DFT results

| crystal | space group | theory | result |
|---|---|---|---|
| Au8InGe2 | C2/m | r2SCAN | nearest neighbours (Au–Ge) 2.66 Å; nearest neighbours (Au–In) 2.76 Å; nearest neighbours (Au–Au) 2.85 Å |
| monoclinic CoFFeO4P | #9 | r2SCAN+U | electron density of states mass 32 m_e; effective density of conduction states at 300 K 4.5e+21 per cm³; distance to the next conduction band of its spin 0.05 eV; hole density of states mass 33 m_e; effective density of valence states at 300 K 4.8e+21 per cm³; distance to the next valence band of its spin 0.06 eV |
| orthorhombic B2CrW3 | #42 | r2SCAN | log moment slope with log volume 4.91; hydrostatic bulk modulus 297 GPa |
| rhombohedral B2CrInO6 | #148 | r2SCAN+U | field gradient Vzz (In) -3.89 ×10²¹ V/m²; field gradient's asymmetry (In) 0.00; quadrupole coupling size (In) 72.6 MHz; highest NQR line (In) 12.1 MHz; field gradient Vzz (Cr) -0.91 ×10²¹ V/m²; field gradient's asymmetry (Cr) 0.00 |
| monoclinic As2BNaRb2 | #12 | r2SCAN+rVV10 | mean Bader charge (Rb) 0.77 e; mean Bader charge (Na) 0.81 e; mean Bader charge (B) -0.23 e; mean Bader charge (As) -1.06 e |
| triclinic C20H22N8Pd | #2 | r2SCAN+rVV10 | formation energy -0.04 eV/atom |
| tetragonal Cl4NaTl | #88 | r2SCAN+rVV10 | electron density of states mass 0.51 m_e; effective density of conduction states at 300 K 9.1e+18 per cm³; distance to the next conduction band 0.97 eV; hole mass 5.3 m_e; hole density of states mass 13 m_e; effective density of valence states at 300 K 1.2e+21 per cm³ |
| tetragonal Ir2ScY2 | #127 | r2SCAN | unscreened plasma energy of free electrons 2.81 eV; lowest plasmon 11.90 eV; sunlight absorbed by an opaque piece 42 %; daylight through a 10 nm film 21 %; width of hyperbolic range 0.00 eV; mean interband ε2 from 800 to 2500 nm 41 |
| cubic BaInO6SbSr | #216 | r2SCAN | electron density of states mass 0.23 m_e; effective density of conduction states at 300 K 2.7e+18 per cm³; distance to the next conduction band 3.70 eV; hole mass 2.0 m_e; hole density of states mass 6.2 m_e; effective density of valence states at 300 K 3.8e+20 per cm³ |
| NaTlPb2Cl6 | R3 | r2SCAN+rVV10 shifted to the HSE06 gap | onset of direct absorption at 1 per μm 4.32 eV; computed onset above band gap 0.15 eV; onset of direct absorption at 10 per μm 4.48 eV; direct absorption at 589 nm 0.00 per μm; efficiency of an ideal solar cell 0.5 μm thick by direct absorption 0.0 % |
| orthorhombic MgNZr3 | #63 | r2SCAN | interband ε2 (0.5 eV) 40; interband ε2 (0.75 eV) 30; interband ε2 (1 eV) 26; interband ε2 (1.25 eV) 25; interband ε2 (1.5 eV) 26; interband ε2 (2 eV) 21 |
| Eu2SiTe2S2 | P21/m | HSE06 | computed band gap 0.94 eV |